With ωB97M-V//ωB97X-D3(BJ), we obtain for gaseous Mn(OH)(hfac) (name: (hexafluoroacetylacetonato)(hydroxo)manganese) (remark: not checked against measurements) a vertical ionization energy of 9.78 eV and a first adiabatic ionization energy of 8.71 eV.
Calculations on gaseous ZnMe(OAc) (name: (acetato)(methyl)zinc) with CCSD(T)//ωB97X-D3(BJ) (remark: not checked against measurements) yield a vertical ionization energy of 10.30 eV and a first adiabatic ionization energy of 9.60 eV.
Calculations on gaseous As(NEtMe)2(OH) (name: bis(ethylmethylamino)(hydroxy)arsine) with r²SCAN-D4//ωB97X-D3(BJ) (remark: not checked against measurements) yield a vertical ionization energy of 7.48 eV and a first adiabatic ionization energy of 7.01 eV.
With B2GP-PLYP-D3(BJ)//ωB97X-D3(BJ), we obtain for gaseous SeH(NEt2) (name: (diethylamido)hydridoselenium) (remark: not checked against measurements) a vertical ionization energy of 8.78 eV, an adiabatic EA (anion relaxes to weakly associated fragments) of 0.46 eV and a VDE (fragmented anion, loosely held together) of 2.47 eV.
Calculations on gaseous SnMe3(O2CH) (name: (formato)trimethyltin) with CCSD(T)//ωB97X-D3(BJ) (remark: not checked against measurements) yield a vertical ionization energy of 10.10 eV, a first adiabatic ionization energy of 8.64 eV, an adiabatic electron affinity (rearranged anion) of 0.02 eV and a vertical detachment energy of the rearranged anion of 1.98 eV.
With ωB97M-V//ωB97X-D3(BJ), we obtain for gaseous Te(NEtMe)2 (name: bis(ethylmethylamido)tellurium) (remark: not checked against measurements) a vertical ionization energy of 7.81 eV, an AEA of 0.42 eV and an anion vertical detachment energy of 1.84 eV.
With r²SCAN-D4//ωB97X-D3(BJ), we obtain for gaseous TiCl4(py) (name: tetrachloro(pyridine)titanium) (remark: not checked against measurements) a vertical ionization energy of 9.52 eV, a first adiabatic ionization energy of 9.16 eV, an AEA of 2.17 eV and an anion vertical detachment energy of 2.44 eV.
With r²SCAN-D4//ωB97X-D3(BJ), we obtain for gaseous TeMe(NiPr2) (name: (diisopropylamido)(methyl)tellurium) (remark: not checked against measurements) a vertical ionization energy of 7.33 eV, an adiabatic EA (anion relaxes to weakly associated fragments) of 0.59 eV and a VDE (fragmented anion, loosely held together) of 1.94 eV.